Compound; Case; Theory; Remark; Result
amorphous TiO2 with 4.1 OH nm⁻² after the reaction O-H* + MoO2Br2 → O-MoO2Br* + HBr; reaction MoO2Br* + H2 → MoHOBr(OH)*, 1.46 nm² cell; r2SCAN+rVV10; "one patch of a glass that a learned potential made; the precursor's own reaction is doubtful"; "bond distance of the new H-O bond in the final state 0.97 Å; bond distance of the new Mo-H bond in the final state 1.66 Å"
amorphous SiO2 film surface with an areal OH density of 4.1/nm²; "reaction C6H15Si* + H2 → C6H16Si + H* at a full inhibitor layer of butyl(dimethylamino)dimethylsilane (bound by SiMe2(nBu)(NMe2) + H* → SiC6H15* + C2H7N; 2.1 per nm²), 1.45 nm² cell"; r2SCAN+rVV10; "one patch of a glass that a learned potential made; the slab has a lower form"; bond distance of the new H-O bond in the final state 0.96 Å